DFT results

Task: estimate the PBEsol result for the monoclinic TaMo$_{2}$Si$_{6}$ (1 1 0) surface in No. 12 (8.5 Å thick film).
Answer: near-Fermi-level density of states (DOS, window half-width ≈ 0.2 eV) 0.445 states/eV per atom

Q: What does vdW-DF-cx give for the cubic Ti$_{3}$Cu$_{2}$O (0 0 1) surface in No. 213 (5.0 Å thick film)?
A: The near-Fermi-level density of states (DOS, window half-width ≈ 0.2 eV) is 1.020 states/eV per atom.

Q: What does HSE06 give for the orthorhombic NiCu$_{5}$ (0 1 0) surface in No. 38 (7.5 Å thick film)?
A: The near-Fermi-level density of states (DOS, window half-width ≈ 0.2 eV) is 0.243 states/eV per atom.

Q: What does LDA give for tetragonal Ti$_{3}$Sn in No. 139?
A: The near-Fermi-level density of states (DOS, window half-width ≈ 0.2 eV) is 1.158 states/eV per atom and the ⟨v$_{F}$⟩ is 2.203 10⁵ m/s.

Task: estimate the HSE06 result for the tetragonal RhCu$_{2}$Al$_{3}$ (1 1 0) surface in No. 123 (10.7 Å thick film).
Answer: near-Fermi-level density of states (DOS, window half-width ≈ 0.2 eV) 0.255 states/eV per atom

Task: estimate the LDA result for the tetragonal MnPd$_{4}$Al$_{5}$ (1 1 0) surface in No. 123 (8.5 Å thick film).
Answer: near-Fermi-level density of states (DOS, window half-width ≈ 0.2 eV) 0.480 states/eV per atom, electron spin polarization in an energy window around E$_{F}$ -17.92 % and highest spin magnetic moment among all atomic sites 3.059 Bohr magnetons

Q: What does rVV10 give for the B1 uranium arsenide (0 0 1) surface (14.2 Å thick film) (remark: doubtful)?
A: The near-Fermi-level density of states (DOS, window half-width ≈ 0.2 eV) is 2.240 states/eV per atom and the electron spin polarization in an energy window around E$_{F}$ is 70.49 %.

Q: What does r2SCAN+D3(BJ)-ATM give for the trigonal Sc$_{6}$Sn$_{2}$O (0001) surface in No. 164 (20.4 Å thick film)?
A: The near-Fermi-level density of states (DOS, window half-width ≈ 0.2 eV) is 1.172 states/eV per atom.

Task: estimate the PBEsol result for the (110) surface of Ca2Mg3La in P4/mmm (11.0 Å film).
Answer: near-Fermi-level density of states (DOS, window half-width ≈ 0.2 eV) 1.085 states/eV per atom

Task: estimate the HSEsol result for the (110) surface of Pd8Si2P in C2/m (11.6 Å film).
Answer: near-Fermi-level density of states (DOS, window half-width ≈ 0.2 eV) 0.285 states/eV per atom

Q: What does rev-vdW-DF2 give for the hexagonal HfZrSbAs (11-20) surface in No. 187 (9.7 Å thick film)?
A: The near-Fermi-level density of states (DOS, window half-width ≈ 0.2 eV) is 0.517 states/eV per atom.

Q: What does optB88-vdW give for the orthorhombic IrGe$_{4}$ (0 0 1) surface in No. 68 (8.5 Å thick film)?
A: The near-Fermi-level density of states (DOS, window half-width ≈ 0.2 eV) is 0.482 states/eV per atom.